Computed values

Task: estimate the r2SCAN shifted to the HSE06 gap result for alpha-nickel(II) sulfide.
Answer: theoretical optical absorption onset relative to Eg 0.40 eV, direct optical absorption onset E_onset at 10 μm⁻¹ 2.64 eV, α at 589 nm (direct transitions only) 0.00 per μm and photovoltaic efficiency limit of a 0.5 μm film from direct optical transitions 9.2 %